Computed values

Crystal	Case	Method	Remark	ε<sub>∞</sub> (mean)
polar orthorhombic (Pca21) ZrO2 with Al on 12.5% of the cation sites and compensating vacancies on 3.12% of the O sites, with the dopants clustered on neighbouring sites	stress-free, Zr28Al4O62 cell	r²SCAN	not checked against measurements	4.79